## Al7VLi7Si8 (F-43m), double counting: fixed, bands: pbesol, kelvin: 600
PBEsol+DMFT at 600 K with a fixed double counting, paramagnetic results
paramagnetic DMFT band gap: 0.0 eV
correlation-induced mass enhancement calculated with DMFT: 2.51
coefficient of the T-linear electronic heat capacity per formula unit in DMFT: 57.4 mJ/(mol K²)
largest PM-state long-lived site magnetic moment along one axis calculated with DMFT: 1.86 Bohr magnetons
largest unscreened (instantaneous) local moment along one axis within DMFT: 2.54 Bohr magnetons

## Sn2Fe (I4/mcm)
r²SCAN+DMFT at 600 K with a fixed double counting, paramagnetic results
paramagnetic DMFT band gap: 0.0 eV
largest unscreened (instantaneous) local moment along one axis within DMFT: 2.16 Bohr magnetons
long-time local moment from DMFT: 1.50 Bohr magnetons

## Sr2La3Cr2Ti2N10 (I4/mmm), double counting: fixed, bands: pbesol, kelvin: 600
PBEsol+DMFT at 600 K with a fixed double counting, paramagnetic results
paramagnetic DMFT band gap: 0.0 eV
correlation-induced mass enhancement calculated with DMFT: 1.65
coefficient of the T-linear electronic heat capacity per formula unit in DMFT: 33.4 mJ/(mol K²)
largest PM-state long-lived site magnetic moment along one axis calculated with DMFT: 0.83 Bohr magnetons
largest unscreened (instantaneous) local moment along one axis within DMFT: 2.00 Bohr magnetons

## Ru4Mn (R-3m), double counting: fixed, bands: pbesol, kelvin: 600
PBEsol+DMFT at 600 K with a fixed double counting, paramagnetic results
paramagnetic DMFT band gap: 0.0 eV
long-time local moment from DMFT: 2.95 Bohr magnetons
instantaneous local moment from dynamical mean-field theory: 3.31 Bohr magnetons